Calculated properties

Formula; Space group; System; Method; Remark; Result
zinc-blende GaAs; -; Ga-site In adjacent to As-site O; HSE06; -; "total magnetisation (charge state +1) 0 μ_B; total magnetisation (charge state -1) 0 μ_B"
Bi2O2.625S0.375; P21/c; random alloy; HSE06; The cell didn't keep the structure that is given, since its atoms moved up to 1.0 Å from their sites, so its values are those of a distorted form; calculated band gap 2.5 eV
Na₂O₂·8H₂O(100) slab; C2/c, No. 15; top layer H, then O, from the bulk band edges; r²SCAN+rVV10; -; ionization energy 4.7 eV
C8H5KO4; Pca21; -; r²SCAN+rVV10; -; "energy of exfoliation 15.0 meV/Å^2; E_exfol/atom 13 meV/atom; IE (monolayer) 5.65 eV; electron affinity E_EA of the free-standing monolayer 1.81 eV"
LaV₃O₉; P2₁/m, No. 11; La on the vanadium site, atomic position 2e: 0.74, 0.25, 0.35; r²SCAN with HSE06 band edges; -; "ε(2-/-) − E_v 1.95 eV; E_c − ε(2-/-) 2.25 eV"
GaTe; P63/mmc; -; r²SCAN+rVV10; -; "energy of exfoliation 14.5 meV/Å^2; E_exfol/atom 52 meV/atom; IE (monolayer) 5.53 eV"
NbOI₂(100) slab; C2, No. 5; top layer I, then I and Nb₂O₂; r²SCAN+rVV10; -; change in distance of the outermost I atoms from the slab midplane on relaxation 0.02 Å
CaB4; P4/mbm; (001) surface, ending in B over 6 B; r²SCAN; -; E_vac − E_F 4.8 eV